Computed values

| formula | symmetry | system | method | remark | ⁹¹Zr Fermi contact term A_iso [MHz] |
|---|---|---|---|---|---|
| monoclinic ZrO2 | P21/c | N on O's site next to Ti on Zr's site, charge 0, spin 1/2, on the O site with 3 Zr at a mean 2.09 Å, about C1 symmetry, nucleus: Zr with 6 O at 2.03 to 2.28 Å and 1 N at 2.24 Å, 2.24 Å from the atom with the most spin | r2SCAN on HSE06 geometries | hardly checked against measurements for such a metal; this charge is never the stable one; the isotropic part is numerically unsure by about 3 MHz; the isotropic part lacks core polarization; in a test radical the isotropic part was over 25% off the all-electron value | 9.23 |